With DFT-LDA, we obtain for Ga at the Si position (site 1 of 7) in Ge5Si7 [Cm] (14.3% Ga-doped) a theoretical gap between filled and empty levels of 0.000 eV.